Simulation summary

| compound | case | theory | remark | result |
|---|---|---|---|---|
| clean, 2×1-reconstructed (001) face of silicon | band of the rock of SiH2 bonded to Si (mixed with the wag of SiH2 bonded to Si; one mode per cell) at the reacting site after the step Si2H6(g) → Si2H5* + H* (at the two atoms of one dimer (bare Si and bare Ge)), A_cell = 2.4 nm² | DFT (PBEsol) | the product may have lower forms | vibrational frequency in the harmonic approximation 493 cm⁻¹ |
| SiO2 (amorphous, surface OH: 4.1 nm⁻²) | band of the antisymmetric deformation of CH3 bonded to Si (4 modes per cell) at the reacting site after the step O-H* + SiMe3(NMe2) → O-SiMe2(NMe2)* + CH4, A_cell = 1.5 nm² | rev-vdW-DF2 | such values missed their lab check in r2SCAN+rVV10; one small patch, and a learned potential made the glass; the product may have lower forms | intensity-weighted band center in the harmonic approximation 1402 cm⁻¹ |